{"compound": "amorphous In-Ga-Zn-O (In:Ga:Zn = 2:1:2)", "system": "Zn atom (bonded to 4 O; 3.07 Å from the defect) at interstitial H (charge -1; as H on metal; nearest metals In at 1.9 Å, In at 2.0 Å, Zn at 3.1 Å, Zn at 3.3 Å and Zn at 3.5 Å)", "method": "r2SCAN meta-GGA", "remark": "such values missed their lab check; a learned potential made the glass; usually not the lowest form at this charge; includes a lasting rearrangement of the glass", "⁶⁷Zn quadrupole coupling C_Q (eQV_zz/h) [MHz]": -22.8, "quadrupolar asymmetry parameter η_Q": 0.29}
{"compound": "In-Zn-O in the amorphous phase (In:Zn at. ratio 2:1)", "system": "O atom (of a hydroxyl; neighbours Zn at 1.96 Å (which has 4 O), In at 2.30 Å (5 O), In at 2.49 Å (7 O); H at 0.984 Å; 0.98 Å from the defect) at interstitial H (charge -1; as a hydroxyl; nearest metals In at 2.3 Å, Zn at 2.3 Å, In at 2.4 Å, In at 2.5 Å and In at 2.9 Å)", "method": "LAK on r2SCAN geometries", "remark": "such values missed their lab check; a learned potential made the glass; it may ionize in a larger cell; metals trap two of the electrons, and in HSE06 such forms are almost never as stable as charge +1; includes a lasting rearrangement of the glass; the sign means little, as η is near 1", "¹⁷O QCC (C_Q) [MHz]": -4.97, "quadrupolar asymmetry parameter η_Q": 0.83}
{"compound": "amorphous HfO2 with 6.7 OH per 100 Å² of surface", "system": "reaction [CHO2]* + HfCl4 → Cl* + [CHO2]HfCl3* at a full inhibitor layer of HCOOH (bound by HCOOH + OH* → CHO2* + H2O; 6.7 per nm²), less one molecule per cell,, slab cell with a surface area of 1.19 nm²", "method": "rev-vdW-DF2//r2SCAN+rVV10", "remark": "not checked against measurements; from a constrained structure, not a true saddle; one patch of a glass that a learned potential made", "energy of the transition state with respect to the separated reactants [eV]": -0.78, "reaction barrier from the adsorbed state [eV]": 0.30}
{"compound": "2H-Se2W", "system": "complex of a substitutional N impurity at the Se site and a substitutional P impurity at the Se site, 2H polytype, at the measured lattice, charge 0, atom: W with 1 N at 1.98 Å, 1 P at 2.43 Å and 4 Se at 2.55 to 2.58 Å, 2.0 Å from the defect", "method": "r2SCAN ΔSCF", "remark": "such values missed their lab check, which had only other elements", "ΔBE(W 4f) vs. defect-free bulk [eV]": -0.01, "initial-state contribution to the W 4f core-level shift relative to the perfect crystal [eV]": 0.00, "ΔE_B(W 4f) due to final-state effects (vs. the pristine host) [eV]": -0.01}
{"compound": "amorphous SiO2", "system": "reaction Si-O + H2O → Si-OH + H-O of one molecule with one Si-O bond, at one 1.63 Å bond picked as typical, with the attacked Si bonded to 4 O, and the leaving O to 2 Si at an angle of 142° to the bond, in the product", "method": "r2SCAN+rVV10", "remark": "a learned potential made the glass", "Bader charge on Si at the site of attack [e]": 3.26, "leaving O Bader charge [e]": -1.49, "net Bader charge on the reacting molecule's O [e]": -1.45, "q_Bader(transferred H) [e]": 0.68}
{"compound": "isolated neutral Y–In diatomic system", "system": "spin-polarized (unrestricted), lowest state found", "method": "scalar-relativistic r2SCAN", "spin-squared expectation value ⟨S²⟩ at 1.3 Å": 2.01, "spin-squared expectation value ⟨S²⟩ at 1.4 Å": 2.01, "spin-squared expectation value ⟨S²⟩ at 1.5 Å": 0.00, "spin-squared expectation value ⟨S²⟩ at 1.6 Å": 0.00, "spin-squared expectation value ⟨S²⟩ at 1.8 Å": 2.01, "spin-squared expectation value ⟨S²⟩ at 2 Å": 2.02}
{"compound": "C", "space_group": "Fd-3m", "system": "Be on C's site, charge -2, no free-carrier scattering, 1e20 defects/cm³", "method": "PBEsol (partly with r2SCAN force constants) + T-matrix and Boltzmann transport", "remark": "the same calculation in r2SCAN missed its lab check on dopants that give free carriers; from a small supercell, whose images affect the defect strongly", "phonon thermal conductivity at 300 K with mean free paths limited to 20 nm by boundary scattering [W/(m·K)]": 72.1, "phonon thermal conductivity at 300 K with mean free paths limited to 100 nm by boundary scattering [W/(m·K)]": 239, "phonon thermal conductivity at 300 K with mean free paths limited to 1000 nm by boundary scattering [W/(m·K)]": 674}
{"compound": "ligand substitution in aqueous medium according to [Co(NO3)(H2O)5]⁺ + NO3⁻ → [Co(NO3)2(H2O)3] + 2 H2O", "system": "ligand, in any protonation state: nitrate", "method": "r2SCAN-D4/SMD//B3LYP-D4 with 12 explicit outer waters", "remark": "the same calculation in ωB97M-V/SMD missed its lab check; the method's mean absolute error on like measurements is 1.9 log units", "log₁₀ K_bind (25 °C)": 2.3}